DFT results

Q: What does DFT-r2SCAN give for ThNiGe (F-43m)?
A: The density is 9.51 g/cm3, the ΔE vs. competing phases is 56 meV/atom and the E_coh is 5.58 eV atom⁻¹.

Q: What does DFT-r2SCAN give for ThCuKSe₃ (Cmcm)?
A: The E_form is -1.55 eV atom⁻¹.